Crystal  Space group  Functional  Result  lab value
orthorhombic Sc4As3Se  Cmmm, no. 65  DFT-r2SCAN  density 4.91 g/cm³; energy above competing phases 1 meV/atom; cohesive energy 5.10 eV/atom; states at Fermi level 0.24 per eV per atom  -
cubic Pa15MoN16  Im-3m, no. 229  DFT-r2SCAN  density 13.30 g/cm³; energy above competing phases 79 meV/atom; cohesive energy 7.19 eV/atom; states at Fermi level 0.44 per eV per atom  -
tetragonal Cs2GaF5  P4/mmm, no. 123  r2SCAN+rVV10  density 4.27 g/cm³; energy above competing phases 6 meV/atom; cohesive energy 4.22 eV/atom  -
Sc3Bi2Se  Fddd  r2SCAN+rVV10  density 7.15 g/cm³; energy above competing phases 44 meV/atom; cohesive energy 4.56 eV/atom; states at Fermi level 0.43 per eV per atom  -
hexagonal Na5Np3O12  P-62m, no. 189  DFT-r2SCAN  density 6.16 g/cm³; energy above competing phases 33 meV/atom; cohesive energy 5.25 eV/atom; states at Fermi level 0.73 per eV per atom  -
tetragonal ZrPd7As2  I4/mmm, no. 139  DFT-r2SCAN  density 9.92 g/cm³; energy above competing phases 11 meV/atom; cohesive energy 4.57 eV/atom; states at Fermi level 0.45 per eV per atom  -
monoclinic RhB26N27  Cm, no. 8  r2SCAN+rVV10  density 2.65 g/cm³; energy above competing phases 73 meV/atom; cohesive energy 6.83 eV/atom  -
triclinic Ca16SnMo15O48  P-1, no. 2  r2SCAN+U  density 5.12 g/cm³; energy above competing phases 4 meV/atom  -
Sc4BSe3  R-3m  DFT-r2SCAN  density 4.61 g/cm³; energy above competing phases 140 meV/atom; cohesive energy 5.19 eV/atom; states at Fermi level 0.55 per eV per atom  -
rhombohedral Co3Ni2  R-3m, no. 166  DFT-r2SCAN  density 9.17 g/cm³; energy above competing phases 31 meV/atom; cohesive energy 4.69 eV/atom; states at Fermi level 0.89 per eV per atom  -
kagome CoSn  -  DFT-r2SCAN  density 8.62 g/cm³; energy above competing phases 52 meV/atom; cohesive energy 3.94 eV/atom; states at Fermi level 0.51 per eV per atom  -
Ruddlesden-Popper K3Zn2F7  -  r2SCAN+rVV10  density 3.72 g/cm³; energy above competing phases -1 meV/atom; cohesive energy 3.93 eV/atom  -
rhombohedral Bi3InS6  R3m, no. 160  r2SCAN+rVV10  density 6.16 g/cm³; energy above competing phases 42 meV/atom; cohesive energy 3.37 eV/atom  -
orthorhombic ZnGa2GeN4  Pmn21, no. 31  DFT-r2SCAN  density 6.10 g/cm³; energy above competing phases -1 meV/atom; cohesive energy 4.27 eV/atom  -
monoclinic Li2In2SiSe6  Cc, no. 9  DFT-r2SCAN  density 4.35 g/cm³; energy above competing phases -4 meV/atom; cohesive energy 3.44 eV/atom  density 4.489 g/cm³ (monoclinic, from X-ray cell)
Zr15InSi16  Cm  DFT-r2SCAN  density 5.65 g/cm³; energy above competing phases 67 meV/atom; cohesive energy 5.93 eV/atom; states at Fermi level 0.30 per eV per atom  -
TlAg2GaSe4  I-4  DFT-r2SCAN  density 6.19 g/cm³; energy above competing phases 9 meV/atom; cohesive energy 2.99 eV/atom  -
PuNi3-type GdFe3  R-3m, no. 166  DFT-r2SCAN  density 8.45 g/cm³; energy above competing phases -6 meV/atom; cohesive energy 4.51 eV/atom; states at Fermi level 0.69 per eV per atom  -
rhombohedral MgMnF6  R-3, no. 148  r2SCAN+U  density 3.43 g/cm³; energy above competing phases -85 meV/atom  density 3.39 g/cm³ (LiSbF6 type, X-ray density)
triclinic BiGe3Te6  P-1, no. 2  r2SCAN+rVV10  density 6.04 g/cm³; energy above competing phases 63 meV/atom; cohesive energy 3.03 eV/atom; states at Fermi level 0.02 per eV per atom  -
alpha-SrCN2  Pnma  r2SCAN+rVV10  density 3.23 g/cm³; energy above competing phases -395 meV/atom; cohesive energy 5.83 eV/atom  -
trigonal Hf2ZrN2  P-3c1, no. 165  DFT-r2SCAN  density 11.26 g/cm³; energy above competing phases 53 meV/atom; cohesive energy 7.16 eV/atom; states at Fermi level 0.33 per eV per atom  -
rhombohedral Mo3N2  R-3m, no. 166  DFT-r2SCAN  density 9.36 g/cm³; energy above competing phases 13 meV/atom; cohesive energy 5.71 eV/atom; states at Fermi level 0.51 per eV per atom  -
hexagonal La7Pd3  P63mc, no. 186  DFT-r2SCAN  density 6.95 g/cm³; energy above competing phases -16 meV/atom; cohesive energy 4.52 eV/atom; states at Fermi level 1.05 per eV per atom  -